(101)-oriented SrAu2Si2 surface (No. 139) | PBE | surface energy 0.8 J/m2
KYSiS4 (No. 4) | HSE06 | theoretical least direct gap 3.91 eV
Ga2In2P3As/GaAs (cation first, ε = −1% in GaAs) | VASP (PBE) (remark: positive if it keeps its carrier in the second material) | valence band offset 0.211 eV | conduction band offset 0.0456 eV
GdPt7Pb2 (No. 139) | r²SCAN | density 17.28 g/cm³ | energy above competing phases 80 meV/atom | cohesive energy 5.43 eV/atom | states at Fermi level 0.60 per eV per atom
Si-FER (silica framework with 4 Ge) | r2SCAN-D4 | binding of CH3CN 72.0 kJ/mol | density 2.15 g/cm³ | largest sphere that passes 3.7 Å
half-Heusler TiRhSb (F-43m), (110) surface | r2SCAN+rVV10 | ionization energy 4.4 eV
HfV2 (I41/amd), (111) surface | r²SCAN | surface energy 2.2 J/m2
(111)-oriented HfIr2Pt surface (No. 123) | r²SCAN | surface energy 2.6 J/m2
CuGaI4 (No. 82) | r²SCAN | energy of formation -0.5 eV/atom
(001)-oriented GaZrSe surface (No. 139) | r2SCAN+rVV10 | surface energy 0.6 J/m2
CuBe2GaTe4 (I-4), (121) surface | HSE06, with the vacuum from r2SCAN+rVV10 | ionisation energy by HSE06 5.21 eV | electron affinity by HSE06 at the most stable face 3.62 eV
(0001)-oriented Mg2Ti2C surface (No. 164) | RPBE | adsorption energy of Cl by RPBE -1.96 eV | adsorption energy of OH by RPBE -1.59 eV | adsorption energy of Cl less that of OH by RPBE -0.38 eV
Tl7Sm6InSe14 (No. 148) | PBEsol | energy to lift an f electron into the empty bands, in the Hubbard-I limit 6.5 eV
NaScTe2 (No. 166) | r2SCAN+rVV10 | energy of formation -1.4 eV/atom
BaAcAl6H (No. 6) | r²SCAN | density 4.36 g/cm³ | cohesive energy 3.63 eV/atom | states at Fermi level 0.197 per eV per atom
RuAl containing 6% platinum in place of ruthenium | Our DFT code (PBE) | antiphase boundary energy on the glide plane 944 mJ/m² | antiphase boundary energy on the cross-slip plane 1171 mJ/m² | change of the lattice constant by the solute 0.148 %